## ZnIn$_2$SnO$_6$ (R3, rhombohedral), holes in the valence band
r2SCAN with spin–orbit coupling results
Seebeck coefficient at room temperature and a carrier concentration of 1e+18 cm⁻³: 766 uV/K
Seebeck coefficient at room temperature and a carrier concentration of 1e+19 cm⁻³: 568 uV/K
Seebeck coefficient at room temperature and a carrier concentration of 1e+20 cm⁻³: 371 uV/K
Seebeck coefficient at room temperature and a carrier concentration of 1e+21 cm⁻³: 188 uV/K

## Mg3Co2Ga7 (C2/c)
DFT (PBEsol) results
intraband plasma frequency Ω$_p$: 3.2 eV
rms Fermi velocity √⟨v_F²⟩: 0.41 ×10⁶ m/s
electronic density of states N(E$_F$) for both spin directions: 0.38 per eV per atom
λ: 0.35
transport e-ph coupling strength (λ$_{tr}$): 0.35
phonon energy ħω where cumulative λ$_{tr}$(ω) reaches λ$_{tr}$/2: 16 meV

## LiInSi$_2$O$_6$ clinopyroxene
DFT (r2SCAN) results
conduction-band Fröhlich electron–phonon coupling constant: 1.98
electron-polaron binding energy E$_b$: 154 meV
electron effective mass including polaronic renormalisation: 0.69 m_e
valence-band Fröhlich constant: 6.33
average LO phonon energy: 75 meV

## Cu$_3$POSe$_3$ (Cm, monoclinic)
r2SCAN with spin–orbit coupling results
remark: The undoped crystal's own electrons and holes change the coefficient by 10 μV/K or more up to 10¹⁸ per cm³ at 600 K and up to 10¹⁹ at 900 K, and the second set's often at heavier doping and lower temperature too. Those values, of which some even have their sign reversed, hang on the gap, and on giving electrons and holes the same relaxation time. r2SCAN usually makes a gap too narrow. HSE06 gives these bands a gap of 1.28 eV
S$_{undoped}$(300 K): -373 uV/K
S$_{undoped}$(600 K): -212 uV/K
S$_{undoped}$(900 K): -158 uV/K